Computed values

With rev-vdW-DF2, we obtain for a neutral C vacancy in C [P6/mmm] (72-atom cell, from the pure elements) (remark: doubtful) an E_form of 7.97 eV. In the lab, C (graphite, P63/mmc) shows a vacancy formation energy of 7 eV (for C).
Calculations on a neutral vacant Ir site (site 3 of 3) in Y2Ir4Ge3Si [No. 115] (30-atom cell, from the pure elements) with r2SCAN+SOC (remark: doubtful: it includes the strain energy of another functional's geometry) yield an E_form of 1.73 eV.